## Sc2OsPd in P4/mmm, on the lattice of Sc2OsNi
r²SCAN results
density of states N(E) averaged over approximately EF ± 0.2 eV: 0.258 states/eV per atom
G_Hill: 78.87 GPa
Young's modulus E in the Hill approximation: 207.5 GPa
single-crystal elastic constant C11: 305.2 GPa
single-crystal elastic constant C12: 132.7 GPa
single-crystal elastic constant C13: 130.4 GPa

## B1 C1 Co2 Rh2 Y4 in I4/mmm, #139, uniaxial [001] strain of -1%
r²SCAN results
density of states N(E) averaged over approximately EF ± 0.2 eV: 0.356 states/eV per atom
DOS spin polarization near EF: -14.05 %
maximum local spin moment: 0.982 Bohr magnetons

## rock-salt HgO in Fm-3m, at 4 GPa
r²SCAN results
density of states N(E) averaged over approximately EF ± 0.2 eV: 0.361 states/eV per atom
mean Fermi speed: 3.098 10⁵ m/s

## rock-salt YS in Fm-3m
v2-sregTM results
density of states N(E) averaged over approximately EF ± 0.2 eV: 0.455 states/eV per atom
mean Fermi speed: 8.681 10⁵ m/s